At the non-spin-polarized r2SCAN+rVV10//rev-vdW-DF2 in VASP level, the SiHCl3* → SiCl3* + H* reaction on HfSi(210) (remark: the same calculation in rev-vdW-DF2 missed its lab check; these minima needn't be the lowest) shows an activation barrier of the forward step, referenced to the local minimum just before the saddle point of 0.018 eV and an intrinsic reverse barrier from the local minimum adjoining the transition state on the product side of 0.345 eV.